* ordered Ga0.75Al0.25N (#156), at a pressure of 10 GPa: PBEsol calculated electronic band gap 2.62 eV [experimental value: Ga0.75Al0.25N (alloy, amorphous): optical gap 4.1 eV (film, from transmission cutoff near 300 nm, UV-visible transmission)]